DFT results

aqueous cleavage of the In-O bond of In(OH)2(H2O)-OSi(OH)3 (a cluster model of a silicate of In) by water, microsolvated by 3 additional waters, hydrolysis in pure water; ωB97M-V/C-PCM//B3LYP-D4 (remark: this method missed its lab check; the change with temperature is unreliable; the metal has fewer neighbors than in many solids, so may react far more easily than its film; the metal may hold too few waters; ωB97M-V's barriers on metals are below measured ones; forms with a further bridge, which can be much lower, were left out); log10 of the Eyring rate constant per bond (s⁻¹) in pure water at 80 °C: 8.3; log10 of the Eyring rate constant per bond (s⁻¹) in pure water at 160 °C: 9.1
aqueous-phase H$_2$O$_2$ oxidation of the Ge-H bond in the GeH$_2$(GeH$_3$)-H cluster model of Ge, 3 additional explicit water molecules, 1 M etchant, single-step oxidation; LC-ωPBE-D3(BJ)/SMD//B3LYP-D4 (remark: this method missed its lab check; the change with temperature is unreliable; B3LYP-D4 and ωB97M-V disagree, so the saddle may be misplaced; ωB97M-V's barriers for Ge and SiGe are far above those from measured etch rates); log10 of the Eyring rate constant per bond (s⁻¹) at 80 °C and 1 M etchant: -16.8